Simulation summary

r²SCAN gives cubic Si (Fd-3m, No. 227) (tensile loading in the [100] direction, uniaxial stress state) (remark: on a k-mesh that may miss the band edges) a calculated bandgap under a tensile strain of 27.5% of 0.00 eV, a calculated bandgap under a tensile strain of 30% of 0.00 eV and a calculated bandgap under a tensile strain of 32.5% of 0.00 eV.
HSE06 on r²SCAN geometries predicts that hexagonal AlN (P63mc, No. 186) (hexagonal wurtzite, hydrostatic pressure held at 4 GPa, stretched along [0001], other stresses kept at their hydrostatic values, stress and strain zeroed after pressurization) (remark: on a coarse k-mesh that may miss the band edges) has a band gap at the r2SCAN maximum stress of 3.63 eV.